Calculated properties

When MgCu2In2S5 (space group Cm) (+4.5% biaxial strain in the (010) plane) is calculated with DFT-r2SCAN, the d_max from In to its first coordination shell is 2.580 Å and the out-of-plane strain ε_⊥ for the (010) orientation is -3.132 %.